Calculated properties

[r²SCAN] 4H-silicon carbide (P6_3mc, no. 186), Si(i), 4H polytype, charge -2, C1 symmetry, local vibrational mode: the 4th highest of 4 found about its light atoms, mostly of atoms other than the defect's Si, in a phonon gap (remark: its lab check passed, but had no case like this; further local modes may be missing): harmonic wavenumber = 659 cm-1, harmonic wavenumber (³⁰Si in place of ²⁸Si at the defect's Si) = 658 cm-1
[rev-vdW-DF2] α-cristobalite SiO2(101) with a single-silanol density of 4.9 nm⁻², band of the bend of OH bonded to Si (one mode per cell) at the reacting site after the step O-H* + InMe3 → O-InMe2* + CH4, 1.6 nm² surface cell (remark: such values missed their lab check in r2SCAN+rVV10; the product may have lower forms): harmonic wavenumber = 1067 cm-1